{"formula": "clean (0001) surface of ruthenium", "case": "H2O adsorbed on a full inhibitor layer of benzenethiol (bound by PhSH → C6H5S* + ½ H2; 1.9 per nm²), A = 1.57 nm² per cell", "xc": "RPBE//r2SCAN+rVV10", "remark": "r2SCAN+rVV10 missed its lab check on layers' densities and losses", "molecular adsorption energy (negative if bound) [eV]": -0.04}
{"formula": "clean (110) surface of tungsten", "case": "reaction Mo(PhEt)2 → C16H19Mo* + H* (by C-H scission; Mo(PhEt)2 = bis(ethylbenzene)molybdenum) at a full inhibitor layer of butanethiol (bound by BuSH → C4H9S* + ½ H2; 6.1 per nm²), less one molecule per cell,, 1.48 nm² supercell, gas pressure 10 Pa", "xc": "transition-state theory on optB88-vdW//r2SCAN+rVV10", "remark": "not checked against measurements; a structure isn't fully relaxed; an unconfirmed saddle; assumes that the H is carried off; the reference layer relaxed to a lower form; with estimated vibrations", "log10 of the net rate per site in s⁻¹, ignoring competing reactions (150 °C)": -11.1, "log10 of the net rate per site in s⁻¹, ignoring competing reactions (250 °C)": -9.6, "log10 of the net rate per site in s⁻¹, ignoring competing reactions (350 °C)": -8.5}
{"formula": "Cl-passivated Si(100)-2×1 with each dimer atom bonded to one Cl", "case": "tetrakis(ethylmethylamido)hafnium adsorbed, 1.18 nm² supercell, gas pressure 10 Pa", "xc": "transition-state theory on HSE06-D3(BJ)//r2SCAN+rVV10", "remark": "not checked against measurements; an electron probably moves on adsorption; crowded by its periodic images", "log10 of the equilibrium fractional coverage by the intact molecule, ignoring reactions (250 °C)": -8.4}
{"formula": "amorphous SiO2 surface bearing 4.1 OH groups per nm²", "case": "reaction O-[C4H12NSi]* + Mo(NMe2)4 → O-Mo(NMe2)3* + [C4H12NSi]NMe2 (Mo(NMe2)4 = tetrakis(dimethylamido)molybdenum) at a full inhibitor layer of bis(dimethylamino)dimethylsilane (bound by SiMe2(NMe2)2 + H* → SiC4H12N* + C2H7N; 2.1 per nm²), less one molecule per cell,, A = 1.45 nm² per cell", "xc": "optB88-vdW//r2SCAN+rVV10", "remark": "not checked against measurements; one patch of a glass that a learned potential made; the reference layer relaxed to a lower form; the slab has a lower form", "reaction energy (from the separated reactants to the adsorbed products) [eV]": -0.17, "reaction energy (from the separated reactants to the separated products) [eV]": 0.76}
{"formula": "clean (100)-oriented TiN surface", "case": "reaction Co(CO)3(NO) → O* + C3CoNO3* at a full inhibitor layer of butanethiol (bound by BuSH → C4H9S* + ½ H2; 5.6 per nm²), A = 1.78 nm² per cell", "xc": "r2SCAN+rVV10", "remark": "not checked against measurements; the inhibitors move aside, over an unknown barrier; the reference layer relaxed to a lower form", "reaction energy (from the separated reactants to the adsorbed products) [eV]": 0.37}
{"formula": "amorphous HfO2 with 6.7 OH per nm²", "case": "reaction O-[C3H9Si]* + InMe3 → O-InMe2* + [C3H9Si]Me (InMe3 = trimethylindium) at a full inhibitor layer of (dimethylamino)trimethylsilane (bound by SiMe3(NMe2) + H* → SiC3H9* + C2H7N; 2.5 per nm²), less one molecule per cell,, 1.19 nm² cell, gas at 10 Pa", "xc": "transition-state theory on ωB97M-V//r2SCAN+rVV10", "remark": "not checked against measurements; one patch of a glass that a learned potential made; with estimated vibrations", "log10 of the rate constant of the reaction from the adsorbed state in s⁻¹ (250 °C)": -11.8}
{"formula": "bare Cu(111)", "case": "reaction HfCp2Me2 → Hf(C5H5)2Me* + Me* (HfCp2Me2 = bis(cyclopentadienyl)dimethylhafnium) at a full inhibitor layer of acetic acid (bound by AcOH → C2H3O2* + ½ H2; 6.7 per nm²), less one molecule per cell,, 1.48 nm² cell, gas at 10 Pa", "xc": "transition-state theory on r2SCAN+rVV10", "remark": "not checked against measurements; an unconfirmed saddle; the inhibitors move aside, over an unknown barrier; with estimated vibrations", "log10 of the prefactor of the reaction from the adsorbed state in s⁻¹ (250 °C)": 12.0, "log10 of the rate constant of the reaction from the adsorbed state in s⁻¹ (250 °C)": -2.2}
{"formula": "hydroxylated monoclinic ZrO2(-111), with 4.5 bridging OH per nm², carrying the product of O-H* + MoOF4 → O-MoOF3* + HF", "case": "reaction MoOF3* + H2 → MoHOF2* + HF, 1.33 nm² cell", "xc": "rev-vdW-DF2//r2SCAN+rVV10", "remark": "not checked against measurements", "reaction energy (from the separated reactants to the adsorbed products) [eV]": 0.99, "reaction energy (from the separated reactants to the separated products) [eV]": 1.40, "desorption energy of the gaseous product [eV]": 0.41}
{"formula": "hydroxylated wurtzite ZnO(0001), with 5.6 bridging OH per nm²", "case": "reaction O-H* + HfCl4 → O-HfCl3* + HCl at a full inhibitor layer of aniline (bound by aniline + OH* → C6H6N* + H2O; 4.9 per nm²), less one molecule per cell,, 1.44 nm² cell, gas at 10 Pa", "xc": "transition-state theory on HSE06-D3(BJ)//r2SCAN+rVV10", "remark": "not checked against measurements; from a constrained structure, not a true saddle; other bonds change too; the polar slab has an unscreened field; the reference layer relaxed to a lower form; the true top may be higher; with estimated vibrations", "log10 of the net rate per site in s⁻¹, ignoring competing reactions (150 °C)": -9.8, "log10 of the net rate per site in s⁻¹, ignoring competing reactions (250 °C)": -8.2, "log10 of the net rate per site in s⁻¹, ignoring competing reactions (350 °C)": -7.0}
{"formula": "clean (110) surface of molybdenum", "case": "reaction MoO2Cl2 → MoO2Cl* + Cl* at a full inhibitor layer of benzoic acid (bound by PhCOOH → C7H5O2* + ½ H2; 2.0 per nm²), less one molecule per cell,, 1.54 nm² supercell, gas pressure 10 Pa", "xc": "transition-state theory on r2SCAN+rVV10", "remark": "not checked against measurements; the product can fall back, so it assumes a further step that takes 1 s; with estimated vibrations", "log10 of the net rate per site in s⁻¹, ignoring competing reactions (250 °C)": -0.2, "log10 of the net rate per site in s⁻¹, ignoring competing reactions (400 °C)": -0.2, "log10 of the net rate per site in s⁻¹, ignoring competing reactions (550 °C)": -0.1}
{"formula": "clean (111) surface of platinum", "case": "reaction [C4H9O3P]H* + HfCl4 → [C4H9O3P]HfCl3* + HCl at a full inhibitor layer of butylphosphonic acid (bound by BuPO3H2 → PC4H10O3* + ½ H2; 4.8 per nm²), A = 1.67 nm² per cell", "xc": "rev-vdW-DF2//r2SCAN+rVV10", "remark": "not checked against measurements; from a constrained structure, not a true saddle", "transition-state energy (relative to the separated reactants) [eV]": 0.00, "activation barrier (from the adsorbed state) [eV]": 0.72}
{"formula": "Si0.5Ge0.5(100)-(2×1), with one H on each dimer atom", "case": "reaction Si-H* + Hf(NEtMe)4 → Si-NEtMe* + HfH(NEtMe)3 (Hf(NEtMe)4 = tetrakis(ethylmethylamido)hafnium), 1.22 nm² cell, gas at 10 Pa", "xc": "transition-state theory on optB88-vdW//r2SCAN+rVV10", "remark": "r2SCAN+rVV10 missed its lab check on sticking probabilities; a lower path may exist; crowded by its periodic images; one random arrangement of the alloy; with estimated vibrations", "log10 of the net rate per site in s⁻¹, ignoring competing reactions (150 °C)": -1.7, "log10 of the net rate per site in s⁻¹, ignoring competing reactions (250 °C)": -1.6, "log10 of the net rate per site in s⁻¹, ignoring competing reactions (350 °C)": -1.7, "log10 of the net rate per site in s⁻¹, ignoring competing reactions (450 °C)": -1.8}
{"formula": "amorphous Al2O3 with 7.2 OH per nm²", "case": "reaction O-H* + MoCl5 → O-MoCl4* + HCl at a full inhibitor layer of (dimethylamino)dimethyl(3,3,3-trifluoropropyl)silane (bound by SiMe2(C2H4CF3)(NMe2) + H* → SiC5H10F3* + C2H7N; 1.8 per nm²), 1.11 nm² cell, gas at 10 Pa", "xc": "transition-state theory on HSE06-D3(BJ)//r2SCAN+rVV10", "remark": "not checked against measurements; an unconfirmed saddle; one patch of a glass that a learned potential made; the slab has a lower form; with estimated vibrations", "Arrhenius activation energy of the reaction from the adsorbed state (400 °C) [eV]": 1.15, "log10 of the rate constant of the reaction from the adsorbed state in s⁻¹ (400 °C)": 5.1, "log10 of the reverse rate constant in s⁻¹ (400 °C)": 5.0, "log10 of the reaction probability per collision (400 °C)": -7.9}
{"formula": "OH-covered wurtzite CoO(0001) (5.7 bridging OH/nm²) as a model for the native oxide on Co", "case": "reaction O-H* + Ru(tmm)(CO)3 → O-Ru(CO)3(tmm·H)* (Ru(tmm)(CO)3 = tricarbonyl(trimethylenemethane)ruthenium) at a full inhibitor layer of ethanol (bound by EtOH + OH* → C2H5O* + H2O; 5.7 per nm²), less one molecule per cell,, A = 1.40 nm² per cell", "xc": "optB88-vdW//r2SCAN+rVV10", "remark": "not checked against measurements; a product has no bond to the surface, and might desorb; a surface atom is drawn up, over an unknown barrier; other bonds change too; this method nearly closes the oxide's gap", "reaction energy (from the separated reactants to the adsorbed products) [eV]": 1.06}
{"formula": "amorphous Si3N4 surface with 4.3 NH2 nm⁻² and 4.3 NH nm⁻²", "case": "reaction Mo(CO)6 → MoC6O6(NH2)* (in which the surface's Si-N bond parts, with what it took from the surface in brackets) at a full inhibitor layer of octylphosphonic acid (bound by OctPO3H2 + NH2* → PC8H18O3* + NH3; 4.3 per nm²), 1.16 nm² supercell, gas pressure 10 Pa", "xc": "transition-state theory on optB88-vdW//r2SCAN+rVV10", "remark": "not checked against measurements; from a constrained structure, not a true saddle; its edge-sharing tetrahedra may be unusually reactive; one patch of a glass that a learned potential made; other bonds change too; the slab has a lower form; with estimated vibrations", "log10 of the rate constant of the reaction from the adsorbed state in s⁻¹ (250 °C)": -70.0}